Q: What does ωB97M-V//ωB97X-D3(BJ) give for AlCl(OH)$_{2}$⁺ → OH⁺ + AlCl(OH) (gas phase) (remark: not checked against measurements)?
A: The reaction energy for dissociation at 0 K is 7.39 eV.